Formula  Theory  Breaking C-H bond distance at the TS [Å]  H–O distance in the transition state, forming bond [Å]  Magnitude of the TS imaginary frequency with the slab atoms held fixed [cm^-1]  net adsorbate charge at the transition state from Bader analysis [e]  Zero-point vibrational energy correction to the forward reaction barrier [eV]
the reaction CH3NC(CH)O* + O* → CH3NC(C)O* + OH* on Ru(10-11)  rev-vdW-DF2  1.39  1.25  1529  -1.42  -0.14